Simulation summary

Calculations on Te<sub>2</sub>TlTm in No. 166 with r2SCAN+rVV10 yield an energy of the cheapest swap of two unlike atoms of 2.20 eV.

With r2SCAN+rVV10, we obtain for Ra2ZnBi2 in Ibam an energy of the cheapest swap of two unlike atoms of 3.18 eV.